formula, symmetry, theory, remark, result
C12H8CoN10, C2/m, r2SCAN+rVV10 and HSE06, has imaginary modes, ion-clamped dielectric constant 2.83; refractive index 1.68; birefringence 0.095; sub-bandgap reflectance 0.065; electronic contribution to the polarizability 31.9 Å³ per formula unit; largest ωLO among the polar modes 3244 1/cm
Ni2O8Pt3, C2/m, r2SCAN+U and HSE06, -, ion-clamped dielectric constant 5.99; ε0 − ε∞ 3.02; refractive index 2.45; birefringence 0.416; sub-bandgap reflectance 0.176; electronic contribution to the polarizability 21.9 Å³ per formula unit
BaCuTe3Y, Cmcm, HSE06, -, ion-clamped dielectric constant 7.60; refractive index 2.76; birefringence 0.158; sub-bandgap reflectance 0.219; electronic contribution to the polarizability 30.4 Å³ per formula unit
Cu2KNbS4, Ama2, HSE06, -, ion-clamped dielectric constant 4.65; refractive index 2.16; birefringence 0.242; sub-bandgap reflectance 0.134; electronic contribution to the polarizability 24.7 Å³ per formula unit
RbY3F10, Fm-3m, HSE06, -, ion-clamped dielectric constant 2.30; refractive index 1.52; birefringence 0.000; sub-bandgap reflectance 0.042; electronic contribution to the polarizability 14.1 Å³ per formula unit
Cu2MoO7Se, P2_1/c, HSE06, -, ion-clamped dielectric constant 3.85; refractive index 1.96; birefringence 0.173; sub-bandgap reflectance 0.106; electronic contribution to the polarizability 17.0 Å³ per formula unit
orthorhombic MgN2Sn, -, HSE06, -, ion-clamped dielectric constant 5.18; refractive index 2.28; birefringence 0.066; sub-bandgap reflectance 0.152; electronic contribution to the polarizability 7.74 Å³ per formula unit
CrMgN2, P6_3/mmc, r2SCAN and HSE06, -, ion-clamped dielectric constant 16.6; ε0 − ε∞ 3.46; refractive index 4.07; birefringence 1.980; sub-bandgap reflectance 0.367; electronic contribution to the polarizability 6.94 Å³ per formula unit